Calculations on Sn$_4$NiSb$_5$ [Fmmm, #69] with r2SCAN+rVV10 yield an average DOS within approximately ±0.4 eV of the Fermi level of 0.529 states/eV per atom. With HSE06 hybrid DFT, we obtain for Se substituting for B in YB6 [Pm-3m] (1 in 24) an average DOS within approximately ±0.4 eV of the Fermi level of 0.116 states/eV per atom.